| crystal | space group | system | theory | remark | result |
|---|---|---|---|---|---|
| cyclo[CH(SiI2)CHCHCHCH] adsorbed on Si-terminated TiSi(210) (axes b < c < a) | - | - | rev-vdW-DF2 | this method missed its lab check; some starts fell apart, so it may be short-lived | formation energy (against HI(g), SiH4(g), CH4(g) and H2(g)) 1.88 eV |
| oxygen-vacancy–nitrogen complex near the interface of an amorphous Al2O3 film on amorphous InGaZnO4 | - | 0.7 Å into the amorphous InGaZnO4 from interface 2 | DFT-r2SCAN | one site in one model; one charge is only metastable; the glass itself may hold the carrier; the same calculation in HSE06 missed its lab check | transition level above valence band of amorphous InGaZnO4 (0/-1) 1.52 eV |
| α-quartz SiO2 | - | (H_i–Al_Si) defect complex, charge -1, spin 1/2, about C1 symmetry, nucleus: Al with 4 O at 1.72 to 1.73 Å, part of the defect, 2.44 Å from the atom with the most spin | DFT-HSE06 | this charge is never the stable one | quadrupole coupling eQVzz/h of ²⁷Al 2.33 MHz; field-gradient asymmetry η 0.83; net spin on the atom (in its Voronoi cell) 0.000 electrons; net s spin on the atom (in its PAW sphere) -0.001 electrons; net p spin on the atom (in its PAW sphere) -0.001 electrons |
| N dangling bond (backed by two Si) with S in place of the N near the interface of SiO2 on Si3N4 | - | 6.0 Å into the amorphous Si3N4 from interface 2 | DFT-HSE06 | one site in one model; not checked against measurements | passivation reaction energy (negative if exothermic) exchanging atoms with orthorhombic S8 and N2 molecules (Fermi level at mid-gap of amorphous Si3N4) -0.04 eV |
| bare NiSi(010), in the setting Pnma, whose b is the shortest axis | - | B atom (in B2H5; bonded to 3 H and B, and to Si and Ni of the surface) of reacted B2H6 (split into B2H5 (on Ni and Si) and H (on Si)), coverage 0.89 per nm² | r2SCAN ΔSCF on r2SCAN+rVV10 geometries | its lab check passed, but had no case like this; the thin slab distorts; the surface is metastable, as it has a lower form; other products may be lower | core-level B 1s binding energy (from the Fermi level, calibrated to one measured line) 189.80 eV |
| t-Hf0.5Zr0.5O2:Ga (P42/nmc) with 6.25% Ga on the cation sublattice and 1.56% charge-compensating V_O on the O sublattice | - | clamped to the polar phase's (111) plane at 0% biaxial strain, in its own lowest orientation, one quasi-random Hf15Zr15Ga2O63 cell | r2SCAN+rVV10 | the tetragonal cell is distorted, and is tetragonal only on average | effective coordination number of O 3.1; mean bond length of O 2.117 Å |
| zinc-blende Ge0.5Si0.5 | F-43m, no. 216 | Zn_i defect, ordered model, neutral | DFT-r2SCAN | - | on-site force constant of Zn (in any direction) 5.8 eV/Å² |
| the reaction CH2CHC(O)CHCHCCH* + O* → CHCHC(O)CHCHCCH* + OH* on Mo(110) | - | - | non-spin-polarized r2SCAN+rVV10//rev-vdW-DF2 in VASP | the same calculation in rev-vdW-DF2 missed its lab check; these minima needn't be the lowest | forward barrier from the local minimum just before the transition state 1.252 eV; reverse barrier from the local minimum just after the transition state 0.388 eV |
| pristine RuAl(110) | - | surface Ru atom (bonded to H, 6 Al and 4 Ru, and to C of the adsorbate; 0.1 Å above the adsorbate-free surface's top heavy atom; one of 3 alike) beside reacted (benzene)(1,3-cyclohexadiene)ruthenium (split into C12H13Ru (on Al and Ru) and H (on Ru)), coverage 1.00 per nm² | r2SCAN ΔSCF on r2SCAN+rVV10 geometries | its lab check passed, but had no case like this; other products may be lower | core-level Ru 3d5/2 binding-energy shift (relative to the substrate's own line) 0.39 eV; initial-state part of the Ru 3d5/2 shift (relative to the substrate's own line) 0.40 eV; final-state (screening) part of the Ru 3d5/2 shift (relative to the substrate's own line) -0.01 eV |
| the reaction CH3OH* → CH3O* + H* on Co/Si-terminated CoSi2(110) | - | - | rev-vdW-DF2 | - | O-H distance in the transition state (breaking bond) 1.27 Å; magnitude of the transition state's imaginary frequency (rigid slab) 1229 cm-1; net Bader charge on the adsorbate in the transition state -0.42 e; zero-point correction to the forward barrier -0.20 eV |
| NaTl-type LiZn | Fd-3m, no. 227 | - | PBEsol + Boltzmann transport with electron-phonon scattering | the same calculation in r2SCAN missed its lab check on Hall coefficients for a constant mean free path | ordinary weak-field Hall coefficient at 295 K (negative if electron-like) 1.08 ×10⁻¹⁰ m³/C; phonon-limited Hall mobility at 295 K 15 cm²/(V s) |
| Hf0.5Zr0.5O2 (polar orthorhombic, No. 29) doped with Sc and P on 3.12% and 3.12% of the cation sites respectively | - | stress-free, one quasi-random Hf15Zr15ScPO64 cell, single domain, axis 1 the long one and 3 along the polarization as counted from fluorite | DFT-HSE06 | not checked against measurements | piezoelectric constant e33 -1.26 C/m²; piezoelectric constant e31 -2.12 C/m²; piezoelectric constant e32 -1.65 C/m²; piezoelectric constant e15 -0.30 C/m²; piezoelectric constant e24 0.54 C/m² |
| amorphous InGaZnO_x (In/Ga/Zn molar ratio 3/1/1) | - | Zn atom (with a share of the trapped electrons; neighbours O at 1.95, 1.99 and 2.11 Å; nearest metal Ga at 2.34 Å; 3.88 Å from the defect) at interstitial H (charge -1; as a hydroxyl; nearest metals Zn at 2.3 Å, Zn at 2.4 Å, Ga at 2.5 Å, Ga at 2.6 Å and In at 2.6 Å) | LAK ΔSCF on r2SCAN geometries | not checked against measurements; a learned potential made the glass; it may ionize in a larger cell; metals trap two of the electrons, and in HSE06 such forms are almost never as stable as charge +1; without the cell's charged background, about 0.2 eV higher per unit of positive charge | core-level Zn 2p binding-energy shift (relative to its element's mean in the defect-free film) -0.21 eV |
| gaseous ZrCl2(OMe)2⁺ | - | doublet, cation of: dichlorodimethoxozirconium | ωB97X-D3(BJ) | - | lowest Hirshfeld spin population on one methoxo ligand 0.02; highest Hirshfeld spin population on one methoxo ligand 0.96 |
| an isolated pair of neutral Ar and Ti atoms | - | lowest electronic state found, positive if the Ti end is positive | scalar-relativistic r2SCAN | - | dipole moment (3 Å apart) -1.09 D |
| CNH2(ads) → NH2(ads) + C(ads) on Ru(10-11) | - | - | optB88-vdW//rev-vdW-DF2 | not checked against measurements | reaction energy (each species adsorbed separately) -0.74 eV |
| As2Se3 | C2/m, no. 12 | Si_As defect, on the 4i site with 6 Se neighbours at a mean 2.68 Å | r2SCAN+rVV10 with HSE06 band edges + a hydrogenic model with r2SCAN's band mass | this method missed its lab check | transition level above valence band (+1/0) 1.06 eV; transition level below conduction band (+1/0) 0.00 eV |
| Ir deposition reaction IrH(PF3)4 (g) + 1/4 HCHO (g) → Ir (s) + 4 PF3 (g) + 1/4 CH4 (g) + 1/4 H2O (g) | - | - | ωB97M-V with measured sublimation enthalpies | this method missed its lab check | reaction enthalpy at 298 K 1.82 eV |
| free-standing HfO2 slab (parent phase: polar orthorhombic Pca21, orientation: (111), cation layers: 5) | - | polar axis c, with 4 H2O taken up on each face and 1 × (H⁺ taken off on the positive face and H⁺ added on the negative face) per 45 Å² cell | r2SCAN+rVV10 | not checked against measurements | mean bond length of OH bound to 2 cations (at the polarization's positive face) 2.17 Å; mean Bader charge of OH bound to 2 cations (at the polarization's positive face) -0.69 e; mean bond length of H2O bound to 1 cation (at the polarization's positive face) 2.28 Å; mean Bader charge of H2O bound to 1 cation (at the polarization's positive face) -0.01 e |
| Rh | Fm-3m, no. 225 | Mn solute atom at an Rh lattice site, coherent TB on (111), | DFT-r2SCAN | this method missed its lab check | change in the fault energy per 1% of sites (estimated for a dilute random solution) -4.2 mJ/m² |
| V_Cl point defect in a suspended BiOCl monolayer | - | - | r2SCAN+rVV10 | such values missed their lab check | transition level above valence band (-1/-2) 3.63 eV; transition level below conduction band (-1/-2) -0.44 eV; transition level relative to the vacuum level (-1/-2) -4.08 eV; transition level above valence band (+1/-1) 2.95 eV; transition level below conduction band (+1/-1) 0.24 eV; transition level relative to the vacuum level (+1/-1) -4.76 eV |
| the gas-phase dissociative ionization e⁻ + RhF2Cl → RhF2⁺ + Cl + 2 e⁻ | - | - | r2SCAN-D4//ωB97X-D3(BJ) | not checked against measurements | thermochemical threshold energy at 0 K 13.06 eV |
| amorphous In-Zn-O with In:Zn = 1:1 | - | In atom (bonded to 5 O; 3.41 Å from the defect) at an O vacancy holding two H (charge 0; as two H on metals; the missing O was bonded to 4 In; nearest metals In at 2.1 Å, In at 2.2 Å, In at 2.2 Å, In at 2.3 Å and Zn at 3.5 Å) | DFT-r2SCAN | such values missed their lab check, which had only other elements; a learned potential made the glass | quadrupole coupling C_Q of ¹¹⁵In -187 MHz; field-gradient asymmetry η 0.64 |
| gas-phase dissociative ionization e⁻ + SiH3(CH2SiMe3) → SiH3⁺ + CH2SiMe3 + 2 e⁻ | - | - | r2SCAN-D4//ωB97X-D3(BJ) | not checked against measurements | thermochemical threshold energy at 0 K 11.78 eV |